Computed values

Y₃Ni₂PdTl₃ [P-6, #174] was studied in r2SCAN, where its enthalpy of formation equals -0.50 eV atom⁻¹.
Within r2SCAN+rVV10, against HSE06's band edges, interstitial H (Hᵢ) in MgZn₂S₃ [Cmc2₁, #36] is found to have a depth of the hydrogen interstitial donor level below the conduction band edge of 1.65 eV, an acceptor transition level relative to the valence band maximum of 2.23 eV and a distance of the deepest charge transition level from the closer band edge of 1.65 eV.
The (01-12) surface of MgH₂F₄ [R-3, #148] was studied in r2SCAN+rVV10, where its surface energy γ equals 0.47 J/m^2.
α-lead dioxide was studied in r2SCAN+rVV10, where its enthalpy of formation equals -1.03 eV atom⁻¹. In experiments on it, the formation enthalpy is -265.8 kJ/mol (α, 298 K).
The (10-1) surface of La2C2Te [C2/m] was studied in r2SCAN+rVV10, where its surface energy γ equals 0.74 J/m^2.
AgCuO2 [P63/mmc] was studied in r2SCAN, where its total magnetic moment per atom equals 0.00 μ_B/atom.
KLiAu₂O₄ [Pmmm, #47] was studied in HSE06+D3, where its enthalpy of formation equals -0.70 eV atom⁻¹.
TaBO4 [I41/amd] was studied in HSE06, where its calculated smallest direct gap equals 5.29 eV.
Within r2SCAN, YCdF5 [C2/c] is found to have an enthalpy of formation of -3.56 eV atom⁻¹.
The (112) surface of WMo₇N₁₂ [Cm, #8] was studied in r2SCAN, where its surface energy γ equals 2.50 J/m^2.
MgCuSb [Pnma] was studied in r2SCAN, where its total magnetic moment per atom equals 0.00 μ_B/atom.
Interstitial H (Hᵢ) in copper aluminum ditelluride (CuAlTe₂) [Pmc2₁, #26] was studied in r2SCAN, against HSE06's band edges, where its donor ionisation energy (E_C − E_D) equals 1.31 eV, its acceptor level of interstitial hydrogen above the valence-band maximum equals 0.39 eV and its distance of the deepest charge transition level from the closer band edge equals 0.39 eV.
Within HSE06, ThAl₄C₄ [I4/m, #87] is found to have a calculated band gap of 0.41 eV.
Ce₄H(NH₂)₃N₄ [Pm, #6] (no spin) was studied in r2SCAN+rVV10, where its cell volume per atom equals 10.9 Å3/atom.
Within r2SCAN+rVV10, ScGa₃P₄ [I-42m, #121] is found to have a cell volume per atom of 21.6 Å3/atom.
Within HSE06, SnGeO₂ [P-1, #2] is found to have a calculated smallest direct gap of 2.23 eV.
Within vdW-DF-cx, Tl₂PtSe₄ [I4/m, #87] is found to have a cell volume per atom of 28.6 Å3/atom.
SmScPd [P-62m, #189] was studied in r2SCAN, where its enthalpy of formation equals -0.60 eV atom⁻¹.
La₅P₄Se [Immm, #71] was studied in r2SCAN+rVV10, where its crystallographic density D_x equals 5.38 g/cm^3, its energy above the convex hull of competing phases equals 3 meV/atom, its atomisation energy per atom equals 5.77 eV atom⁻¹ and its N(E_F) equals 0.22 per eV per atom.
Within r2SCAN+rVV10, PbInCl₇ [C2/m, #12] is found to have a total magnetic moment per atom of 0.00 μ_B/atom.
Ta₄NbC₅ [P6₃/mmc, #194] was studied in r2SCAN, where its crystallographic density D_x equals 13.08 g/cm^3, its energy above the convex hull of competing phases equals 7 meV/atom, its atomisation energy per atom equals 8.31 eV atom⁻¹ and its N(E_F) equals 0.35 per eV per atom.
Within HSE06 (with PBE's spin-orbit coupling added), LiCu₂I₃ [Imm2, #44] (gap: HSE06, wavelength: 589, thickness: 500) is found to have a calculated band gap indirectness with SOC (E_dir − E_g) of 0.00 eV.
Within r2SCAN, sodium hexafluorogallate (Na₃GaF₆) [R3, #146] is found to have a cell volume per atom of 12.5 Å3/atom.
A neutral Cd monovacancy (V_Cd) in KLiCdO₂ [C2/m, #12] (Cd-rich) was studied in r2SCAN, where its formation energy equals 4.18 eV.